Calculated properties

At the r²SCAN level, NiCoFe2B4 [No. 38] (-0.5% biaxial strain in the (010) plane) shows a total magnetic moment per atom of 0.24 μ_B/atom.
At the DFT-LDA level, Al2Cr4SiC [No. 187] shows a total magnetic moment per atom of 0.00 μ_B/atom.
At the r²SCAN+D3(BJ) level, FeSCl7 [No. 1] shows a total magnetic moment per atom of 0.56 μ_B/atom.
At the GGA-PBEsol level, MnCd3S3Se [No. 38] (+2% biaxial strain in the (001) plane) shows a total magnetic moment per atom of 0.62 μ_B/atom.
At the v2-sregTM level, V3S2Te4 [No. 156] (spins ferromagnetic) shows a total magnetic moment per atom of 0.34 μ_B/atom.
At the HSE level, HfTi2CrN4 [No. 65] (+1% uniaxial strain along [010]) shows a total magnetic moment per atom of 0.25 μ_B/atom.
At the HSE level, VZrPtTe6 [No. 8] shows a total magnetic moment per atom of 0.17 μ_B/atom.
According to HSE12, AgDyLa2 [No. 139] has a total magnetic moment per atom of 1.43 μ_B/atom.
According to GGA-PBEsol, Al2Zn2FeMn3 [No. 69] has a total magnetic moment per atom of 1.20 μ_B/atom.
According to r²SCAN, Mn2YC2 [No. 139] (spins alternating (110) planes) has a total magnetic moment per atom of 0.00 μ_B/atom.
At the GGA-PBEsol level, ErSb2O4Cl [P4/mmm] shows a total magnetic moment per atom of 0.38 μ_B/atom.
According to r²SCAN+rVV10, Pd2CrO6 [No. 12] (spins alternating (110) planes) has a total magnetic moment per atom of 0.00 μ_B/atom.